First-principles data

Formula  Space group  Case  Theory  Remark  Result
Al8Cu4Y  I4/mmm  after r2SCAN structural relaxation  r2SCAN + Boltzmann transport with a constant relaxation time  this method missed its lab check on Hall coefficients for a constant mean free path; a component's sign depends on the scattering that is assumed  ordinary RH (B ∥ a, B → 0, 295 K) 4.62 ×10⁻¹⁰ m³/C; weak-field ordinary Hall constant at 295 K for a c-axis field (positive if hole-like) 1.65 ×10⁻¹⁰ m³/C; ordinary Hall coefficient R0 in the weak-field limit at 295 K, averaged over directions (negative for electron-like carriers) 3.63 ×10⁻¹⁰ m³/C
BaIr2Si2  P21/c  structure optimized with r2SCAN, axes chosen so that a > c > b  r2SCAN+SOC + Boltzmann transport with a constant relaxation time  the same calculation in r2SCAN missed its lab check on Hall coefficients for a constant mean free path; so anisotropic that a polycrystal's value can lie far from the mean  ordinary Hall coefficient R0 in the weak-field limit at 295 K, averaged over directions (negative for electron-like carriers) 1.53 ×10⁻¹⁰ m³/C
half-Heusler AuMgSn  -  after r2SCAN structural relaxation  LAK + Boltzmann transport with a constant mean free path  the same calculation in r2SCAN missed its lab check  ordinary RH at 295 K (low-field limit, negative if electron-like) 2.25 ×10⁻¹⁰ m³/C
BaPtSi  P213  after r2SCAN structural relaxation  PBEsol + Boltzmann transport with a constant mean free path  the same calculation in r2SCAN missed its lab check  ordinary RH at 295 K (low-field limit, negative if electron-like) 13.8 ×10⁻¹⁰ m³/C
Hf3As2  Pnma  r2SCAN structure, axes b < c < a  LAK + Boltzmann transport with a constant relaxation time  the same calculation in r2SCAN missed its lab check on Hall coefficients for a constant mean free path  ordinary RH (B ∥ a, B → 0, 295 K) -8.54 ×10⁻¹⁰ m³/C; ordinary Hall effect (OHE) coefficient in a weak b-axis magnetic field at 295 K (negative for electrons) -31.7 ×10⁻¹⁰ m³/C; weak-field ordinary Hall constant at 295 K for a c-axis field (positive if hole-like) -0.460 ×10⁻¹⁰ m³/C; ordinary Hall coefficient R0 in the weak-field limit at 295 K, averaged over directions (negative for electron-like carriers) -13.6 ×10⁻¹⁰ m³/C
CuSe2  Pa-3  after r2SCAN structural relaxation  HSE06 + Boltzmann transport with a constant mean free path  the same calculation in r2SCAN missed its lab check  ordinary RH at 295 K (low-field limit, negative if electron-like) 2.11 ×10⁻¹⁰ m³/C
Ag2La  Imma  r2SCAN-optimized geometry with lattice parameters a < b < c  HSE06 + Boltzmann transport with a constant relaxation time  the same calculation in r2SCAN missed its lab check on Hall coefficients for a constant mean free path; a component's sign depends on the scattering that is assumed  ordinary RH (B ∥ a, B → 0, 295 K) -2.86 ×10⁻¹⁰ m³/C; ordinary Hall effect (OHE) coefficient in a weak b-axis magnetic field at 295 K (negative for electrons) 0.273 ×10⁻¹⁰ m³/C; weak-field ordinary Hall constant at 295 K for a c-axis field (positive if hole-like) 1.10 ×10⁻¹⁰ m³/C; ordinary Hall coefficient R0 in the weak-field limit at 295 K, averaged over directions (negative for electron-like carriers) -0.497 ×10⁻¹⁰ m³/C
rock-salt LaSb  Fm-3m  after r2SCAN structural relaxation  LAK + Boltzmann transport with a constant relaxation time  the same calculation in r2SCAN missed its lab check on Hall coefficients for a constant mean free path; without dispersion, so weakly bound layers or chains may lie too far apart; its Fermi surface is small, so slight doping could change this greatly  ordinary RH at 295 K (low-field limit, negative if electron-like) -189 ×10⁻¹⁰ m³/C
InSr  Fdd2  r2SCAN-relaxed structure, c < a < b  HSE06 + Boltzmann transport with a constant mean free path  the same calculation in r2SCAN missed its lab check; its Fermi surface is small, so slight doping could change this greatly; so anisotropic that a polycrystal's value can lie far from the mean  ordinary RH (B ∥ a, B → 0, 295 K) -20.7 ×10⁻¹⁰ m³/C; ordinary Hall effect (OHE) coefficient in a weak b-axis magnetic field at 295 K (negative for electrons) 85.8 ×10⁻¹⁰ m³/C; weak-field ordinary Hall constant at 295 K for a c-axis field (positive if hole-like) -87.1 ×10⁻¹⁰ m³/C; ordinary Hall coefficient R0 in the weak-field limit at 295 K, averaged over directions (negative for electron-like carriers) -7.33 ×10⁻¹⁰ m³/C
YCu2Sn2  P4/nmm  r2SCAN structure  LAK + Boltzmann transport with a constant relaxation time  the same calculation in r2SCAN missed its lab check on Hall coefficients for a constant mean free path  ordinary RH (B ∥ a, B → 0, 295 K) 2.13 ×10⁻¹⁰ m³/C; weak-field ordinary Hall constant at 295 K for a c-axis field (positive if hole-like) 1.36 ×10⁻¹⁰ m³/C; ordinary Hall coefficient R0 in the weak-field limit at 295 K, averaged over directions (negative for electron-like carriers) 1.87 ×10⁻¹⁰ m³/C
CsCl-type LiHg  Pm-3m  r2SCAN structure  LAK + Boltzmann transport with a constant mean free path  the same calculation in r2SCAN missed its lab check  ordinary RH at 295 K (low-field limit, negative if electron-like) -0.695 ×10⁻¹⁰ m³/C
BNbNi  Cmcm  r2SCAN-relaxed structure, c < a < b  r2SCAN + Boltzmann transport with a constant mean free path  this method missed its lab check; the mean Hall coefficient's sign depends on the scattering that is assumed; the bands' parts of the mean Hall coefficient nearly cancel, so unequal scattering could change even its sign; so anisotropic that a polycrystal's value can lie far from the mean  ordinary RH (B ∥ a, B → 0, 295 K) -1.19 ×10⁻¹⁰ m³/C; ordinary Hall effect (OHE) coefficient in a weak b-axis magnetic field at 295 K (negative for electrons) 3.35 ×10⁻¹⁰ m³/C; weak-field ordinary Hall constant at 295 K for a c-axis field (positive if hole-like) -2.00 ×10⁻¹⁰ m³/C; ordinary Hall coefficient R0 in the weak-field limit at 295 K, averaged over directions (negative for electron-like carriers) 0.052 ×10⁻¹⁰ m³/C
C9La7Os4  C2/m  structure optimized with r2SCAN, axes chosen so that a > c > b  PBEsol + Boltzmann transport with a constant mean free path  the same calculation in r2SCAN missed its lab check  ordinary Hall coefficient R0 in the weak-field limit at 295 K, averaged over directions (negative for electron-like carriers) 11.8 ×10⁻¹⁰ m³/C
CaPdSi  P21/c  after r2SCAN structural relaxation, unit cell with b < a < c  r2SCAN + Boltzmann transport with a constant relaxation time  this method missed its lab check on Hall coefficients for a constant mean free path; a component's sign depends on the scattering that is assumed  ordinary Hall coefficient R0 in the weak-field limit at 295 K, averaged over directions (negative for electron-like carriers) 6.84 ×10⁻¹⁰ m³/C
LaNiSb  P63/mmc  after r2SCAN structural relaxation  r2SCAN + Boltzmann transport with a constant relaxation time  this method missed its lab check on Hall coefficients for a constant mean free path; the mean Hall coefficient's sign depends on the scattering that is assumed; so anisotropic that a polycrystal's value can lie far from the mean  ordinary RH (B ∥ a, B → 0, 295 K) 9.29 ×10⁻¹⁰ m³/C; weak-field ordinary Hall constant at 295 K for a c-axis field (positive if hole-like) 17.8 ×10⁻¹⁰ m³/C; ordinary Hall coefficient R0 in the weak-field limit at 295 K, averaged over directions (negative for electron-like carriers) 12.1 ×10⁻¹⁰ m³/C
Ca5Pd2  C2/c  r2SCAN structure, axes b < c < a  HSE06 + Boltzmann transport with a constant relaxation time  the same calculation in r2SCAN missed its lab check on Hall coefficients for a constant mean free path  ordinary Hall coefficient R0 in the weak-field limit at 295 K, averaged over directions (negative for electron-like carriers) -3.59 ×10⁻¹⁰ m³/C
In7K2Sr  Cmcm  r2SCAN-optimized geometry with lattice parameters a < b < c  PBEsol + Boltzmann transport with a constant mean free path  the same calculation in r2SCAN missed its lab check  ordinary RH (B ∥ a, B → 0, 295 K) -7.31 ×10⁻¹⁰ m³/C; ordinary Hall effect (OHE) coefficient in a weak b-axis magnetic field at 295 K (negative for electrons) 12.5 ×10⁻¹⁰ m³/C; weak-field ordinary Hall constant at 295 K for a c-axis field (positive if hole-like) 7.62 ×10⁻¹⁰ m³/C; ordinary Hall coefficient R0 in the weak-field limit at 295 K, averaged over directions (negative for electron-like carriers) 4.27 ×10⁻¹⁰ m³/C
Li4La3Ge4  Immm  r2SCAN structure, axes a < b < c  LAK + Boltzmann transport with a constant relaxation time  the same calculation in r2SCAN missed its lab check on Hall coefficients for a constant mean free path; so anisotropic that a polycrystal's value can lie far from the mean  ordinary RH (B ∥ a, B → 0, 295 K) -4.76 ×10⁻¹⁰ m³/C; ordinary Hall effect (OHE) coefficient in a weak b-axis magnetic field at 295 K (negative for electrons) 7.17 ×10⁻¹⁰ m³/C; weak-field ordinary Hall constant at 295 K for a c-axis field (positive if hole-like) 16.7 ×10⁻¹⁰ m³/C; ordinary Hall coefficient R0 in the weak-field limit at 295 K, averaged over directions (negative for electron-like carriers) 6.37 ×10⁻¹⁰ m³/C
SrPdCd2  Cmcm  r2SCAN structure, axes a < c < b  r2SCAN+SOC + Boltzmann transport with a constant relaxation time  the same calculation in r2SCAN missed its lab check on Hall coefficients for a constant mean free path; the mean Hall coefficient's sign depends on the scattering that is assumed; so anisotropic that a polycrystal's value can lie far from the mean  ordinary RH (B ∥ a, B → 0, 295 K) -0.900 ×10⁻¹⁰ m³/C; ordinary Hall effect (OHE) coefficient in a weak b-axis magnetic field at 295 K (negative for electrons) 1.70 ×10⁻¹⁰ m³/C; weak-field ordinary Hall constant at 295 K for a c-axis field (positive if hole-like) 2.32 ×10⁻¹⁰ m³/C; ordinary Hall coefficient R0 in the weak-field limit at 295 K, averaged over directions (negative for electron-like carriers) 1.04 ×10⁻¹⁰ m³/C
Ge2Sr  P-3m1  after r2SCAN structural relaxation  PBEsol + Boltzmann transport with a constant mean free path  the same calculation in r2SCAN missed its lab check; the mean Hall coefficient's sign depends on the scattering that is assumed; so anisotropic that a polycrystal's value can lie far from the mean  ordinary RH (B ∥ a, B → 0, 295 K) -18.8 ×10⁻¹⁰ m³/C; weak-field ordinary Hall constant at 295 K for a c-axis field (positive if hole-like) -12.8 ×10⁻¹⁰ m³/C; ordinary Hall coefficient R0 in the weak-field limit at 295 K, averaged over directions (negative for electron-like carriers) -16.8 ×10⁻¹⁰ m³/C
rock-salt LuS  Fm-3m  r2SCAN structure  PBEsol + Boltzmann transport with a constant relaxation time  the same calculation in r2SCAN missed its lab check on Hall coefficients for a constant mean free path  ordinary RH at 295 K (low-field limit, negative if electron-like) -1.90 ×10⁻¹⁰ m³/C
YPdSi  Pmmn  r2SCAN structure, axes a < c < b  r2SCAN+SOC + Boltzmann transport with a constant mean free path  the same calculation in r2SCAN missed its lab check; a component's sign depends on the scattering that is assumed; so anisotropic that a polycrystal's value can lie far from the mean  ordinary RH (B ∥ a, B → 0, 295 K) -0.957 ×10⁻¹⁰ m³/C; ordinary Hall effect (OHE) coefficient in a weak b-axis magnetic field at 295 K (negative for electrons) 9.17 ×10⁻¹⁰ m³/C; weak-field ordinary Hall constant at 295 K for a c-axis field (positive if hole-like) 3.87 ×10⁻¹⁰ m³/C; ordinary Hall coefficient R0 in the weak-field limit at 295 K, averaged over directions (negative for electron-like carriers) 4.03 ×10⁻¹⁰ m³/C
CaLiPb  P-6m2  after r2SCAN structural relaxation  LAK + Boltzmann transport with a constant mean free path  the same calculation in r2SCAN missed its lab check  ordinary RH (B ∥ a, B → 0, 295 K) 14.8 ×10⁻¹⁰ m³/C; weak-field ordinary Hall constant at 295 K for a c-axis field (positive if hole-like) 15.6 ×10⁻¹⁰ m³/C; ordinary Hall coefficient R0 in the weak-field limit at 295 K, averaged over directions (negative for electron-like carriers) 15.1 ×10⁻¹⁰ m³/C
Al2BaSi2  Cmcm  r2SCAN-relaxed structure, a < c < b  LAK + Boltzmann transport with a constant relaxation time  the same calculation in r2SCAN missed its lab check on Hall coefficients for a constant mean free path  ordinary RH (B ∥ a, B → 0, 295 K) 22.4 ×10⁻¹⁰ m³/C; ordinary Hall effect (OHE) coefficient in a weak b-axis magnetic field at 295 K (negative for electrons) -23.6 ×10⁻¹⁰ m³/C; weak-field ordinary Hall constant at 295 K for a c-axis field (positive if hole-like) 1.74 ×10⁻¹⁰ m³/C; ordinary Hall coefficient R0 in the weak-field limit at 295 K, averaged over directions (negative for electron-like carriers) 0.163 ×10⁻¹⁰ m³/C
C15 HfW2  -  after r2SCAN structural relaxation  r2SCAN+SOC + Boltzmann transport with a constant mean free path  the same calculation in r2SCAN missed its lab check; the mean Hall coefficient's sign depends on the scattering that is assumed  ordinary RH at 295 K (low-field limit, negative if electron-like) -1.57 ×10⁻¹⁰ m³/C
B2Ir3Lu  P6/mmm  after r2SCAN structural relaxation  r2SCAN + Boltzmann transport with a constant relaxation time  this method missed its lab check on Hall coefficients for a constant mean free path; the mean Hall coefficient's sign depends on the scattering that is assumed; so anisotropic that a polycrystal's value can lie far from the mean  ordinary RH (B ∥ a, B → 0, 295 K) 2.62 ×10⁻¹⁰ m³/C; weak-field ordinary Hall constant at 295 K for a c-axis field (positive if hole-like) -4.98 ×10⁻¹⁰ m³/C; ordinary Hall coefficient R0 in the weak-field limit at 295 K, averaged over directions (negative for electron-like carriers) 0.086 ×10⁻¹⁰ m³/C
NaCl-type SbSn  -  after r2SCAN structural relaxation  LAK + Boltzmann transport with a constant mean free path  the same calculation in r2SCAN missed its lab check; without dispersion, so weakly bound layers or chains may lie too far apart  ordinary RH at 295 K (low-field limit, negative if electron-like) -1.67 ×10⁻¹⁰ m³/C
Cu2PTi  I41/amd  after r2SCAN structural relaxation  r2SCAN + Boltzmann transport with a constant relaxation time  this method missed its lab check on Hall coefficients for a constant mean free path; the mean Hall coefficient's sign depends on the scattering that is assumed  ordinary RH (B ∥ a, B → 0, 295 K) 1.24 ×10⁻¹⁰ m³/C; weak-field ordinary Hall constant at 295 K for a c-axis field (positive if hole-like) -0.456 ×10⁻¹⁰ m³/C; ordinary Hall coefficient R0 in the weak-field limit at 295 K, averaged over directions (negative for electron-like carriers) 0.671 ×10⁻¹⁰ m³/C
L11 CuPt  -  after r2SCAN structural relaxation  r2SCAN+SOC + Boltzmann transport with a constant mean free path  the same calculation in r2SCAN missed its lab check; the mean Hall coefficient's sign depends on the scattering that is assumed; so anisotropic that a polycrystal's value can lie far from the mean  ordinary RH (B ∥ a, B → 0, 295 K) -0.534 ×10⁻¹⁰ m³/C; weak-field ordinary Hall constant at 295 K for a c-axis field (positive if hole-like) 0.642 ×10⁻¹⁰ m³/C; ordinary Hall coefficient R0 in the weak-field limit at 295 K, averaged over directions (negative for electron-like carriers) -0.142 ×10⁻¹⁰ m³/C
anti-CdI2-type CTa2  -  after r2SCAN structural relaxation  r2SCAN + Boltzmann transport with a constant relaxation time  this method missed its lab check on Hall coefficients for a constant mean free path  ordinary RH (B ∥ a, B → 0, 295 K) -24.3 ×10⁻¹⁰ m³/C; weak-field ordinary Hall constant at 295 K for a c-axis field (positive if hole-like) -16.6 ×10⁻¹⁰ m³/C; ordinary Hall coefficient R0 in the weak-field limit at 295 K, averaged over directions (negative for electron-like carriers) -21.7 ×10⁻¹⁰ m³/C
B2OsTa2  P4/mnc  after r2SCAN structural relaxation  r2SCAN + Boltzmann transport with a constant relaxation time  this method missed its lab check on Hall coefficients for a constant mean free path; the mean Hall coefficient's sign depends on the scattering that is assumed  ordinary RH (B ∥ a, B → 0, 295 K) 2.67 ×10⁻¹⁰ m³/C; weak-field ordinary Hall constant at 295 K for a c-axis field (positive if hole-like) -7.72 ×10⁻¹⁰ m³/C; ordinary Hall coefficient R0 in the weak-field limit at 295 K, averaged over directions (negative for electron-like carriers) -0.790 ×10⁻¹⁰ m³/C
HfMoSi  Pnma  after r2SCAN structural relaxation, unit cell with b < a < c  LAK + Boltzmann transport with a constant mean free path  the same calculation in r2SCAN missed its lab check; a component's sign depends on the scattering that is assumed  ordinary RH (B ∥ a, B → 0, 295 K) 2.88 ×10⁻¹⁰ m³/C; ordinary Hall effect (OHE) coefficient in a weak b-axis magnetic field at 295 K (negative for electrons) -5.20 ×10⁻¹⁰ m³/C; weak-field ordinary Hall constant at 295 K for a c-axis field (positive if hole-like) 3.87 ×10⁻¹⁰ m³/C; ordinary Hall coefficient R0 in the weak-field limit at 295 K, averaged over directions (negative for electron-like carriers) 0.517 ×10⁻¹⁰ m³/C